Calculated properties

With r2SCAN+rVV10, we obtain for RaCa2Pt intermetallic in Cmcm an average volume per atom of 35.4 Å³/atom.
Calculations on zinc at an interstitial site in beta-As2Te3 with a hydrogen-like model (on r2SCAN+rVV10's band mass) (remark: a hydrogen-like estimate) yield a donor CTL below the CB minimum of 0.00 eV and a depth of the defect's deepest level from the nearer band edge of 0.00 eV.
With r²SCAN, we obtain for Ti4AgZn intermetallic in P4/mmm a B_0 of 122 GPa.
With r²SCAN, we obtain for Bi2InO4F in P4/mmm a volumetric mass density of 8.61 g/cm³, a decomposition energy (negative if stable) of 61 meV/atom and an atomisation energy per atom of 4.05 eV/atom.
With HSE06, we obtain for zinc-blende GeSi in F-43m a calculated smallest direct band-gap energy E_g,dir of 2.50 eV, a volumetric mass density of 3.91 g/cm³ and a decomposition energy (negative if stable) of 18 meV/atom.
Calculations on Nb2BeSi in P21/m with r²SCAN yield an average vacancy-set energy of 2.87 eV.
Calculations on indium vanadium oxide (In2V2O7) in P-1 with r2SCAN+U (remark: the magnetic order is undecided) yield a maximum local moment m_max of 0.91 μB, a saturation magnetization of 0.16 T and a lowest energy among non-FM spin configurations, referenced to FM of 0.2 meV per magnetic atom.
With HSE06, as a correction to r2SCAN, we obtain for an ordered Hf0.75Zr0.25O2(11-2) slab in P-1 an E_vac − E_C (HSE06) of 2.38 eV and an ionisation energy calculated with HSE06 of 7.89 eV.
With r²SCAN, we obtain for a (211)-oriented surface of magnesium rhodium arsenide (Mg4Rh7As6) in Im-3m a γ_surf of 1.23 J/m2.
Calculations on the (201) surface of Hf6CN2 in P-31m with r²SCAN yield a γ_surf of 1.87 J/m2.
Calculations on a (01-11)-oriented surface of lithium gadolinium zinc germanide (LiGdZn2Ge2) in P-3m1 with r²SCAN yield an E_vac − E_F of 3.38 eV.
With the study of doping limits (r2SCAN+rVV10, against HSE06's band edges), we obtain for tetragonal BiOBr a Fermi-level limit for hole doping, measured upward from the top of the valence band of 0.60 eV and an n-type Fermi-level limit below E_C of 0.10 eV.
Calculations on Ba2YGaTe5 in Cmc21 with the study of doping limits (r2SCAN+rVV10, against HSE06's band edges) yield an n-type Fermi-level limit below E_C of -0.46 eV, a Fermi-level limit for hole doping, measured upward from the top of the valence band of 0.05 eV and a larger of the doping-limit offsets E_C − E_lim(n) and E_lim(p) − E_V of 0.05 eV.
Calculations on Ti6InBi intermetallic in Pm-3 with r²SCAN yield a formation energy per atom of -0.19 eV/atom.
With HSE06, we obtain for ordered PbTe0.5S0.5 in R-3m a calculated smallest direct band-gap energy E_g,dir of 0.99 eV.
Calculations on CaWO4 in I41/a with G0W0 with the Bethe-Salpeter equation (from r2SCAN) yield a calculated optical bandgap at the G0W0/BSE level of 5.18 eV, a lowest direct exciton energy (G0W0+BSE) of 5.18 eV and a calculated binding energy of the exciton associated with the optical gap of 1.56 eV.
Calculations on SnSb4Se4 in P-3m1 with r2SCAN+rVV10 yield an average volume per atom of 28.2 Å³/atom.
Calculations on interstitial Mn in ReTe2 in P-1 with r2SCAN+rVV10, against HSE06's band edges yield a donor CTL below the CB minimum of 0.27 eV and a depth of the defect's deepest level from the nearer band edge of 0.27 eV.
With r2SCAN+rVV10, we obtain for a Zn2GeTe4(102) slab in I-42m a γ_surf of 0.47 J/m2.
With PET-MAD, on structures that it relaxed and DFT didn't, we obtain for a (001)-oriented surface of hafnium tantalum nitride (HfTa2N) in P4/nmm (remark: on (001), with the saddle 0.45 eV below the gas) an E_a(H2O(g) dissociative adsorption, MLIP//MLIP) of 0.00 eV.
Calculations on WBe16Sn7Ge8As32 in P-4 with r²SCAN yield a B_0 of 73 GPa.
Calculations on a (11-20)-oriented surface of silver technetium fluoride (Ag6TcF12) in R-3 with r²SCAN yield a γ_surf of 0.30 J/m2.
With r²SCAN, we obtain for LaRuGa2 in Pnma a magnetic moment per atom of 0.00 μ_B/atom.
With r2SCAN+rVV10, we obtain for nickel chromium telluride (NiCrTe4) in P2/m a formation energy per atom of -0.29 eV/atom.
Calculations on cobalt at an interstitial site in ruthenium germanide (Ru2Ge3) in Pbcn with LDA (remark: may include the filling of a band) yield an interstitial cobalt binding energy of -1.51 eV.
With r2SCAN+rVV10, we obtain for a Cu2CdGeTeSe3(001) slab in Cm a γ_surf of 0.44 J/m2.
Calculations on scandium bromide (ScBr) in R-3m with r2SCAN+rVV10 (remark: the magnetic order is undecided) yield a maximum local moment m_max of 0.41 μB, a saturation magnetization of 0.19 T, a modulus of the electron spin polarization P(E_F) of 70 % and a lowest energy among non-FM spin configurations, referenced to FM of 1 meV per magnetic atom.
Calculations on a (112)-oriented surface of manganese cobalt germanide (Mn2CoGe) in Imm2 with RPBE (remark: relaxed again into space group I-4m2) yield a RPBE adsorption energy of O of -0.558 eV.
With r2SCAN+rVV10, we obtain for ordered Hg0.6Zn0.4Te0.2S0.8 in Imm2 a formation energy per atom of -0.45 eV/atom.
With r²SCAN, we obtain for UTc2Ni intermetallic in P4/mmm a shear modulus of 86 GPa and a modulus of elasticity of 229 GPa.
Calculations on a (110)-oriented surface of ZrPd4Au4 intermetallic in I4/mmm with RPBE yield a RPBE adsorption energy of H of 0.09 eV.
Calculations on oxygen at an interstitial site in iron boride (Fe5B2) in Cmmm with r²SCAN yield an interstitial oxygen binding energy of 0.92 eV, an excess volume of the cell with one added O atom over the pristine cell of 11.1 Å^3 and a change in total cell magnetisation on addition of one oxygen atom of 1.7 μB.